DFT results

P on F's site in rutile MgF2 (space group P42/mnm) was studied in DD-RSH-CAM (remark: the host's gap may be too wide), where its (4+/3+) charge transition level above the VBM equals 6.45 eV, its (4+/3+) charge transition level below the CBM equals 7.75 eV, its (3+/2+) charge transition level above the VBM equals 6.73 eV, its (3+/2+) charge transition level below the CBM equals 7.47 eV, its (0/−) charge transition level above the VBM equals 9.99 eV and its (0/−) charge transition level below the CBM equals 4.22 eV.
A Re(Si) center in 4H-carborundum (on the 2b site with 4 C neighbours at a mean 1.89 Å) was studied in DD-RSH-CAM (remark: spin-orbit coupling matters here, and is left out; less sure for a partly filled d or f shell), where its (+/0) charge transition level above the VBM equals 2.08 eV, its (+/0) charge transition level below the CBM equals 1.26 eV, its (0/−) charge transition level above the VBM equals 2.73 eV and its (0/−) charge transition level below the CBM equals 0.61 eV.
Within DD-r2SCAN, a Na(Ga) center in β-gallium sesquioxide (in its lowest form at each charge) (remark: not checked against measurements) is found to have a (0/−) charge transition level above the VBM of 1.71 eV, a pressure coefficient of the energy separation from the VBM up to the (0/-1) level of 6 meV/GPa and a rate of change with pressure of E_C − E_T for the (0/-1) level of 39 meV/GPa.
Within r2SCAN with HSE06 band edges, B on O's site in rutile GeO2 (space group P42/mnm) (remark: an unsure finite-size correction; a charge may not be stable; the host's gap may be too narrow; the carriers probably lie mostly on the host's atoms) is found to have a (5+/4+) charge transition level above the VBM of 1.79 eV, a (5+/4+) charge transition level below the CBM of 1.97 eV, a (4+/3+) charge transition level above the VBM of 1.93 eV and a (4+/3+) charge transition level below the CBM of 1.83 eV.
adsorbed Cu atom (Cu_ad) on free-standing monolayer 1T-SnS2 was studied in DFT-HSE06 (remark: the defect holds the carrier little better than the perfect sheet does; such values missed their lab check), where its (2+/+) charge transition level above the VBM equals -0.50 eV, its (2+/+) charge transition level below the CBM equals 3.02 eV and its Fermi-level position of the +2/+1 charge-state transition, with the vacuum level as zero equals -7.94 eV.
Within DFT-r2SCAN, F on O's site in HfO2 (space group Pca21) (in its lowest form at each charge) (remark: not checked against measurements) is found to have a (+/−) charge transition level above the VBM of 4.70 eV, a pressure coefficient of the energy separation from the VBM up to the (+1/-1) level of 13 meV/GPa and a rate of change with pressure of E_C − E_T for the (+1/-1) level of -2 meV/GPa.
Within DFT-HSE06, rhenium occupying one tungsten site in a single layer of 2H-WSe2 in vacuum with both in-plane lattice constants reduced by 2% (remark: such values missed their lab check) is found to have a (+/0) charge transition level above the VBM of 1.29 eV, a (+/0) charge transition level below the CBM of 0.86 eV, a Fermi-level position of the +1/0 charge-state transition, with the vacuum level as zero of -4.11 eV, a (0/−) charge transition level above the VBM of 2.00 eV, a (0/−) charge transition level below the CBM of 0.15 eV and a Fermi-level position of the 0/-1 charge-state transition, with the vacuum level as zero of -3.40 eV.
Within HSE06 + a hydrogenic model with r2SCAN's band mass, a Sb(Cd) center in zinc-blende cadmium monosulfide (space group F-43m) is found to have a (+/0) charge transition level above the VBM of 2.08 eV and a (+/0) charge transition level below the CBM of 0.03 eV.